Computed values

compound	symmetry	functional	result
LaCu2Au4 intermetallic	P21/c, No. 14	r2SCAN	total magnetic moment per atom 0.00 Bohr magnetons per atom
ordered Sc0.5Ga0.5N	P3m1, No. 156	r2SCAN	formation enthalpy -1.38 eV per atom